DFT results

WMo3Se4S4 [P3m1, #156], at T = 300 K by r²SCAN+rVV10 -> 50% quantile of the κ_L-weighted phonon frequency distribution 90 cm⁻¹, 90% quantile of the κ_L-weighted phonon frequency distribution 151 cm⁻¹
vacancy-ordered double perovskite Cs2TeCl6, at T = 300 K by r²SCAN+rVV10 -> 50% quantile of the κ_L-weighted phonon frequency distribution 29 cm⁻¹, 90% quantile of the κ_L-weighted phonon frequency distribution 231 cm⁻¹
Ba6TeS5 [C2/m, #12], at T = 600 K by r²SCAN+rVV10 -> 50% quantile of the κ_L-weighted phonon frequency distribution 31 cm⁻¹, 90% quantile of the κ_L-weighted phonon frequency distribution 74 cm⁻¹
K3B6O10Br [R3m, #160], at T = 600 K by r²SCAN -> 50% quantile of the κ_L-weighted phonon frequency distribution 77 cm⁻¹, 90% quantile of the κ_L-weighted phonon frequency distribution 649 cm⁻¹
ZnGaAlSe4 [I-4, #82], at T = 300 K by r²SCAN -> 50% quantile of the κ_L-weighted phonon frequency distribution 40 cm⁻¹, 90% quantile of the κ_L-weighted phonon frequency distribution 75 cm⁻¹
Y2Cu(SO4)2(TeO3)2 [P-1, #2], at T = 600 K by r²SCAN -> 50% quantile of the κ_L-weighted phonon frequency distribution 52 cm⁻¹, 90% quantile of the κ_L-weighted phonon frequency distribution 368 cm⁻¹
SrGe7P12 [R-3, #148], at T = 300 K by r²SCAN -> 50% quantile of the κ_L-weighted phonon frequency distribution 101 cm⁻¹, 90% quantile of the κ_L-weighted phonon frequency distribution 172 cm⁻¹
beta-GaO(OH), at T = 300 K by r²SCAN -> 50% quantile of the κ_L-weighted phonon frequency distribution 97 cm⁻¹, 90% quantile of the κ_L-weighted phonon frequency distribution 266 cm⁻¹
olivine-type CaYbInS4, at T = 300 K by r²SCAN+rVV10 -> 50% quantile of the κ_L-weighted phonon frequency distribution 33 cm⁻¹, 90% quantile of the κ_L-weighted phonon frequency distribution 114 cm⁻¹
TiPd4Al5 [P4/mmm, #123], at T = 600 K by r²SCAN -> 50% quantile of the κ_L-weighted phonon frequency distribution 76 cm⁻¹, 90% quantile of the κ_L-weighted phonon frequency distribution 262 cm⁻¹
YScO3 [P63cm, #185], at T = 300 K by r²SCAN -> 50% quantile of the κ_L-weighted phonon frequency distribution 68 cm⁻¹, 90% quantile of the κ_L-weighted phonon frequency distribution 188 cm⁻¹
fergusonite LaNbO4 [C2/c], at 300 K by r²SCAN -> 50% quantile of the κ_L-weighted phonon frequency distribution 74 cm⁻¹, 90% quantile of the κ_L-weighted phonon frequency distribution 350 cm⁻¹